HSE06 run on K2PbSSe [P-1], Sb substituting for Se, 1 in every 6 substituted finished: lattice constant a = 4.408 Å, lattice constant b = 9.169 Å, lattice constant c = 9.632 Å, mean distance from the doped site to its 2 nearest neighbours = 3.019 Å, change in volume per atom = 1.702 %